Simulation summary

crystal & space group & method & formation energy from the elements [eV/atom] \\
\hline
Na4PbSi2S6 & C2 & DFT-r2SCAN & -1.1 \\
FeAlSb6 & C2/m & r2SCAN+rVV10 & 0.0 \\